formula	system	theory	remark	result
coherent periodic TiO$_{2}$/GeO$_{2}$ multilayer in the anatase structure with (001)-oriented layers	2/1 cation-layer repeat, stress σ = 0, SG C2/c, ideal anatase axes, a ≤ b	DFT (LDA)	the same calculation in r2SCAN+rVV10 missed its lab check	soft-mode wavenumber along a 314 cm⁻¹; wavenumber of the soft transverse optical phonon polarised along b 314 cm⁻¹; frequency of the c-polarised soft phonon 445 cm⁻¹; fractional soft-mode contribution to ε$_{ion}$ along a 0.15; proportion of the ionic dielectric response along b arising from the soft phonon 0.15; Δε$_{soft}$/ε$_{ion}$ along c 0.96
superlattice built from repeated rutile TiO$_{2}$/SiO$_{2}$ (101) bilayers	3/1 cation-layer period, stress-free, P21/c symmetry, axes of the parent rutile cell	DFT-PBEsol	the same calculation in r2SCAN+rVV10 missed its lab check; undoped rutile TiO2 comes out much too soft	soft-mode wavenumber along a 61 cm⁻¹; wavenumber of the soft transverse optical phonon polarised along b 61 cm⁻¹; frequency of the c-polarised soft phonon 61 cm⁻¹; fractional soft-mode contribution to ε$_{ion}$ along a 0.21; proportion of the ionic dielectric response along b arising from the soft phonon 0.29; Δε$_{soft}$/ε$_{ion}$ along c 0.48
SrZrO$_{3}$ perovskite (1 Y replacing Zr, 1 H interstitial, 8-f.u. cell)	lowest-energy config. found, stress = 0, SG P1, pseudocubic a ≤ b ≤ c	DFT (LDA)	the same calculation in r2SCAN+rVV10 missed its lab check; the cell is polar, so this may be a frozen ferroelectric's response	soft-mode wavenumber along a 219 cm⁻¹; wavenumber of the soft transverse optical phonon polarised along b 217 cm⁻¹; frequency of the c-polarised soft phonon 68 cm⁻¹; fractional soft-mode contribution to ε$_{ion}$ along a 0.24; proportion of the ionic dielectric response along b arising from the soft phonon 0.16; Δε$_{soft}$/ε$_{ion}$ along c 0.10
(La, Al) co-substituted perovskite BaTiO$_{3}$ (3 La on Ba sites and 3 Al on Ti sites per 8 formula units)	solid solution modeled by a single SQS, zero applied stress, Cm space group, a ≤ b ≤ c in pseudocubic notation	DFT-PBEsol	the same calculation in r2SCAN+rVV10 missed its lab check; the cell is polar, so this may be a frozen ferroelectric's response	soft-mode wavenumber along a 128 cm⁻¹; wavenumber of the soft transverse optical phonon polarised along b 44 cm⁻¹; frequency of the c-polarised soft phonon 44 cm⁻¹; fractional soft-mode contribution to ε$_{ion}$ along a 0.11; proportion of the ionic dielectric response along b arising from the soft phonon 0.46; Δε$_{soft}$/ε$_{ion}$ along c 0.46
Sr-site co-doped Ruddlesden-Popper Sr$_{5}$Ti$_{4}$O$_{13}$ (2 La + 2 Na per 2-formula-unit cell)	lowest-energy ordering found, relaxed to zero stress, SG P1, in-plane axes of the ideal Ruddlesden-Popper cell labeled a ≤ b	r2SCAN+rVV10	this method missed its lab check; its symmetry isn't settled; its force constants are noisier than usual	soft-mode wavenumber along a -20 cm⁻¹; wavenumber of the soft transverse optical phonon polarised along b -20 cm⁻¹; frequency of the c-polarised soft phonon -20 cm⁻¹; fractional soft-mode contribution to ε$_{ion}$ along a 0.25; proportion of the ionic dielectric response along b arising from the soft phonon 0.21; Δε$_{soft}$/ε$_{ion}$ along c 0.21
anatase TiO2 with 1 Zn for Ti and 2 Ta for Ti in 16 formula units	lowest arrangement found, stress-free, space group P-4m2, the ideal anatase cell's axes a ≤ b	DFT (LDA)	the same calculation in r2SCAN+rVV10 missed its lab check	soft-mode wavenumber along a 243 cm⁻¹; wavenumber of the soft transverse optical phonon polarised along b 243 cm⁻¹; frequency of the c-polarised soft phonon 332 cm⁻¹; fractional soft-mode contribution to ε$_{ion}$ along a 0.57; proportion of the ionic dielectric response along b arising from the soft phonon 0.57; Δε$_{soft}$/ε$_{ion}$ along c 0.32
Lu-doped rutile TiO$_{2}$ with 1 Lu replacing Ti and 1 interstitial H per 16 formula units	most stable ordering identified (P1), optimized at zero stress, undistorted rutile axes labeled so that a ≤ b	r2SCAN+rVV10	this method missed its lab check; the rutile cell can't hold a distortion that may lower it; the cell is polar, so this may be a frozen ferroelectric's response; undoped rutile TiO2 comes out much too soft	soft-mode wavenumber along a 51 cm⁻¹; wavenumber of the soft transverse optical phonon polarised along b 59 cm⁻¹; frequency of the c-polarised soft phonon 51 cm⁻¹; fractional soft-mode contribution to ε$_{ion}$ along a 0.13; proportion of the ionic dielectric response along b arising from the soft phonon 0.25; Δε$_{soft}$/ε$_{ion}$ along c 0.15
anatase TiO$_{2}$ supercell of 12 formula units with 2 Ti replaced by La and 1 O vacancy	lowest-energy config. found, stress σ = 0, s.g. P1, ideal anatase axes a ≤ b	DFT (LDA)	the same calculation in r2SCAN+rVV10 missed its lab check; the anatase cell is probably only metastable; the anatase cell is partly reconstructed	soft-mode wavenumber along a 122 cm⁻¹; proportion of the ionic dielectric response along b arising from the soft phonon 0.10; Δε$_{soft}$/ε$_{ion}$ along c 0.09
perovskite BaTiO3 with 4 Sr for Ba and 4 Zr for Ti in 8 formula units	one quasi-random cell, stress-free, space group P1, pseudocubic axes a ≤ b ≤ c	DFT (LDA)	the same calculation in r2SCAN+rVV10 missed its lab check; the cell is polar, so this may be a frozen ferroelectric's response	soft-mode wavenumber along a 62 cm⁻¹; wavenumber of the soft transverse optical phonon polarised along b 69 cm⁻¹; frequency of the c-polarised soft phonon 179 cm⁻¹; fractional soft-mode contribution to ε$_{ion}$ along a 0.23; proportion of the ionic dielectric response along b arising from the soft phonon 0.17; Δε$_{soft}$/ε$_{ion}$ along c 0.15
perovskite SrHfO$_{3}$ supercell of 8 formula units with 1 Hf replaced by In and another 1 by Ta	most stable configuration found, fully relaxed, P$\bar{1}$ symmetry, pseudocubic a ≤ b ≤ c	DFT (LDA)	the same calculation in r2SCAN+rVV10 missed its lab check	soft-mode wavenumber along a 131 cm⁻¹; wavenumber of the soft transverse optical phonon polarised along b 143 cm⁻¹; frequency of the c-polarised soft phonon 211 cm⁻¹; fractional soft-mode contribution to ε$_{ion}$ along a 0.20; proportion of the ionic dielectric response along b arising from the soft phonon 0.09; Δε$_{soft}$/ε$_{ion}$ along c 0.12
perovskite-phase PbTiO$_{3}$	(111) film, 0% equibiaxial in-plane strain, Cm phase, pseudocubic axes labelled so that a ≤ b ≤ c	DFT-PBEsol	the same calculation in r2SCAN+rVV10 missed its lab check; the cell is polar, so this may be a frozen ferroelectric's response; r2SCAN+rVV10 missed a lab check of how strain shifts anatase's soft mode	soft-mode wavenumber along a 53 cm⁻¹; wavenumber of the soft transverse optical phonon polarised along b 53 cm⁻¹; frequency of the c-polarised soft phonon 136 cm⁻¹; fractional soft-mode contribution to ε$_{ion}$ along a 0.52; proportion of the ionic dielectric response along b arising from the soft phonon 0.52; Δε$_{soft}$/ε$_{ion}$ along c 0.56
Be-alloyed rock-salt ZnO containing 1 Be in place of Zn per 16 formula units	sp. gr. R3m, zero applied stress, pseudo-cubic basis with c ≥ b ≥ a	DFT-PBEsol	the same calculation in r2SCAN+rVV10 missed its lab check	soft-mode wavenumber along a 168 cm⁻¹; wavenumber of the soft transverse optical phonon polarised along b 168 cm⁻¹; frequency of the c-polarised soft phonon 168 cm⁻¹
anatase TiO$_{2}$:La,V (1 La and 1 V at Ti sites, 16-formula-unit cell)	lowest-energy config. found, stress σ = 0, s.g. P1, ideal anatase axes a ≤ b	r2SCAN+rVV10	this method missed its lab check; the cell is polar, so this may be a frozen ferroelectric's response	soft-mode wavenumber along a 254 cm⁻¹; wavenumber of the soft transverse optical phonon polarised along b 267 cm⁻¹; frequency of the c-polarised soft phonon 312 cm⁻¹; fractional soft-mode contribution to ε$_{ion}$ along a 0.30; proportion of the ionic dielectric response along b arising from the soft phonon 0.24; Δε$_{soft}$/ε$_{ion}$ along c 0.14
RP-type layered perovskite Ba$_{4}$Hf$_{3}$O$_{10}$	(001)-oriented film under -2% biaxial strain, space group Cmce (No. 64), ideal RP cell setting with a ≤ b	DFT (LDA)	the same calculation in r2SCAN+rVV10 missed its lab check; r2SCAN+rVV10 missed a lab check of how strain shifts anatase's soft mode	soft-mode wavenumber along a 207 cm⁻¹; wavenumber of the soft transverse optical phonon polarised along b 207 cm⁻¹; frequency of the c-polarised soft phonon 140 cm⁻¹; fractional soft-mode contribution to ε$_{ion}$ along a 0.18; proportion of the ionic dielectric response along b arising from the soft phonon 0.18; Δε$_{soft}$/ε$_{ion}$ along c 0.16
Nd-substituted CaTiO$_{3}$ perovskite (2 Nd replacing Ca, 1 Ca vacancy, 8-f.u. cell)	lowest-energy supercell configuration found, free of stress, orthorhombic Pmm2, pseudocubic cell edges a ≤ b ≤ c	r2SCAN+rVV10	this method missed its lab check; the perovskite cell's tilts and polarity may come from its cation order; the cell is polar, so this may be a frozen ferroelectric's response	soft-mode wavenumber along a 54 cm⁻¹; wavenumber of the soft transverse optical phonon polarised along b 117 cm⁻¹; frequency of the c-polarised soft phonon 86 cm⁻¹; fractional soft-mode contribution to ε$_{ion}$ along a 0.59; proportion of the ionic dielectric response along b arising from the soft phonon 0.30; Δε$_{soft}$/ε$_{ion}$ along c 0.42
rutile-phase TiO$_{2}$ in which, per 16 formula units, Sb occupies 4 of the Ti sites and 1 Ti site is left empty	lowest-energy configuration found, zero stress, space group C2/m, axes of the ideal rutile cell with a ≤ b	r2SCAN+rVV10	this method missed its lab check; the rutile cell can't hold a distortion that may lower it; undoped rutile TiO2 comes out much too soft	soft-mode wavenumber along a 66 cm⁻¹; wavenumber of the soft transverse optical phonon polarised along b 66 cm⁻¹; frequency of the c-polarised soft phonon 120 cm⁻¹; fractional soft-mode contribution to ε$_{ion}$ along a 0.52; proportion of the ionic dielectric response along b arising from the soft phonon 0.48; Δε$_{soft}$/ε$_{ion}$ along c 0.21
perovskite-phase GdScO$_{3}$	P21/c phase, (111) film, biaxial strain of 0%, a ≤ b ≤ c in pseudocubic notation	DFT-PBEsol	the same calculation in r2SCAN+rVV10 missed its lab check; functionals give different space groups; r2SCAN+rVV10 missed a lab check of how strain shifts anatase's soft mode	soft-mode wavenumber along a 105 cm⁻¹; wavenumber of the soft transverse optical phonon polarised along b 154 cm⁻¹; frequency of the c-polarised soft phonon 154 cm⁻¹; fractional soft-mode contribution to ε$_{ion}$ along a 0.69; proportion of the ionic dielectric response along b arising from the soft phonon 0.28; Δε$_{soft}$/ε$_{ion}$ along c 0.28
perovskite CaTiO$_{3}$ with 1 Zn substituting for Ti and 1 O vacancy per 8 formula units	lowest-energy config. found, stress = 0, SG P1, pseudocubic a ≤ b ≤ c	DFT-PBEsol	the same calculation in r2SCAN+rVV10 missed its lab check; the cell is polar, so this may be a frozen ferroelectric's response	soft-mode wavenumber along a 94 cm⁻¹; wavenumber of the soft transverse optical phonon polarised along b 77 cm⁻¹; frequency of the c-polarised soft phonon 53 cm⁻¹; fractional soft-mode contribution to ε$_{ion}$ along a 0.32; proportion of the ionic dielectric response along b arising from the soft phonon 0.53; Δε$_{soft}$/ε$_{ion}$ along c 0.29
superlattice built from repeated rutile TiO$_{2}$/HfO$_{2}$ (100) bilayers	7/1 cation-layer period, stress-free, P2/m symmetry, axes of the parent rutile cell	DFT (LDA)	the same calculation in r2SCAN+rVV10 missed its lab check; the rutile cell can't hold a distortion that may lower it; functionals disagree on whether it's polar; undoped rutile TiO2 comes out much too soft	soft-mode wavenumber along a 144 cm⁻¹; wavenumber of the soft transverse optical phonon polarised along b 132 cm⁻¹; frequency of the c-polarised soft phonon 49 cm⁻¹; fractional soft-mode contribution to ε$_{ion}$ along a 0.50; proportion of the ionic dielectric response along b arising from the soft phonon 0.76; Δε$_{soft}$/ε$_{ion}$ along c 0.20
RP-type layered perovskite Sr$_{5}$Sn$_{4}$O$_{13}$	Cmc21, zero stress, ideal RP cell axes, a ≤ b	DFT-PBEsol	the same calculation in r2SCAN+rVV10 missed its lab check	soft-mode wavenumber along a 144 cm⁻¹; wavenumber of the soft transverse optical phonon polarised along b 144 cm⁻¹; frequency of the c-polarised soft phonon 150 cm⁻¹; fractional soft-mode contribution to ε$_{ion}$ along a 0.14; proportion of the ionic dielectric response along b arising from the soft phonon 0.14; Δε$_{soft}$/ε$_{ion}$ along c 0.20
perovskite BaTiO$_{3}$ with 1 Zn substituting for Ti and 1 O vacancy per 8 formula units	most stable configuration found, fully relaxed, monoclinic Cm, pseudocubic a ≤ b ≤ c	DFT (LDA)	the same calculation in r2SCAN+rVV10 missed its lab check; the cell is polar, so this may be a frozen ferroelectric's response	soft-mode wavenumber along a 85 cm⁻¹; wavenumber of the soft transverse optical phonon polarised along b 85 cm⁻¹; frequency of the c-polarised soft phonon 148 cm⁻¹; fractional soft-mode contribution to ε$_{ion}$ along a 0.35; proportion of the ionic dielectric response along b arising from the soft phonon 0.35; Δε$_{soft}$/ε$_{ion}$ along c 0.25